First-principles data

1. freestanding HfO<sub>2</sub> membrane with (011) faces and 8 cation layers, derived from the polar oIII polymorph (Pca2_1), polarization along c, 2 OH⁻ adsorbed on the positive surface and 2 H⁺ on the negative surface per 37 Å² cell: HSE06 on r²SCAN+rVV10 geometries (remark: not checked against measurements; it may have no barrier to the lower form; sensitive to the arrangement of H; only metastable) E<sub>vac</sub>(P+ face) − E<sub>vac</sub>(P− face) 0.75 eV
2. a free-standing (001) film of 8 cation layers cut from polar orthorhombic (Pca21) Hf0.5Zr0.5O2, polar axis c, Hf and Zr in alternate planes, with 2 H2O taken up on each face per 26 Å² cell, faces named by its polarization as cut: r²SCAN on r²SCAN+rVV10 geometries (remark: not checked against measurements; the film left that phase as it relaxed, and what it became depends on the search; sensitive to the arrangement of H) E<sub>vac</sub>(P+ face) − E<sub>vac</sub>(P− face) 0.00 eV